Calculated properties

* 3C-gallium(III) phosphide: AM05 hole effective mass mh* harmonically averaged over directions 0.212 m_e [experimental value: hole mass = 0.6 m_e (cubic)]
* TiSiC2 (P3m1): GGA-PBEsol hole effective mass mh* harmonically averaged over directions 0.335 m_e, VRH shear modulus G 77.91 GPa, E_VRH 204.3 GPa, C11 346.0 GPa, C12 131.2 GPa
* GaSrSiH (P3m1): GGA-PBEsol (remark: doubtful: the gap is so narrow that the bands may be inverted) hole effective mass mh* harmonically averaged over directions 0.517 m_e
* CaF2 (Fm-3m), +1% biaxial strain in the (111) plane: PBE+D3 hole effective mass mh* harmonically averaged over directions 2.042 m_e, total energy per atom referenced to zero strain 1.042 meV per atom, average in-plane stress (tensile positive) 1.172 GPa
* ScGaN2 (R-3m): WC hole effective mass mh* harmonically averaged over directions 0.638 m_e
* CaMg2Sb2 (P-3m1), -1.5% biaxial strain in the (0001) plane: GGA-PBEsol hole effective mass mh* harmonically averaged over directions 0.224 m_e, total energy per atom referenced to zero strain 3.988 meV per atom, average in-plane stress (tensile positive) -1.542 GPa
* rocksalt calcium sulphide (Fm-3m), at 3 GPa: GGA-PBE hole effective mass mh* harmonically averaged over directions 0.489 m_e, VRH shear modulus G 43.73 GPa, E_VRH 108.4 GPa, C11 153.5 GPa, C12 27.07 GPa
* GaAlP2 (P-4m2), +3.6% biaxial strain in the (110) plane: GGA-PBE hole effective mass mh* harmonically averaged over directions 0.257 m_e